{"formula": "tetragonal AgAlZrSe4 (silver aluminum zirconium selenide)", "sg": "No. 82", "xc": "r2SCAN", "harmonic average of the effective mass of holes over crystal directions [m_e]": 1.288}
{"formula": "La3RhTe2", "sg": "I4/mmm", "xc": "TM", "formation energy from the elements [eV/atom]": -1.22}
{"formula": "Be2SnPbAs4", "sg": "I-4", "xc": "PET-OMAD-S (machine-learned potential)", "lowest zone-center optical phonon frequency (negative if imaginary) [cm^-1]": 66.22}
{"formula": "monoclinic GeClBr", "sg": "No. 12", "xc": "TASK", "harmonic average of the effective mass of holes over crystal directions [m_e]": 1.718}
{"formula": "orthorhombic PtNO2F6", "sg": "No. 65", "xc": "LDA", "density of electronic states g(E) within roughly 0.2 eV on either side of the Fermi level [states/eV per atom]": 0.795, "spin polarization P close to the Fermi level [%]": -41.42, "largest on-site spin moment [μ_B]": 0.344}
{"formula": "tetragonal PbMgSe2 (lead magnesium selenide)", "sg": "No. 123", "xc": "MACE-MPA-0 (machine-learned potential)", "volume per atom [Å^3/atom]": 23.4}
{"formula": "hexagonal Ti-Ta compound TiTa2", "sg": "No. 194", "xc": "PBEsol", "density of electronic states g(E) within roughly 0.4 eV on either side of the Fermi level [states/eV per atom]": 1.550}
{"formula": "tetragonal YGaSiGe", "sg": "No. 123", "xc": "r2SCAN", "volume per atom [Å^3/atom]": 19.0}